Calculated properties

- rhombohedral AgTlO₂ (space group R-3m): SCAN density of states within about 0.2 eV of the Fermi level 0.233 states/eV per atom, mean Fermi velocity 2.177 10⁵ m/s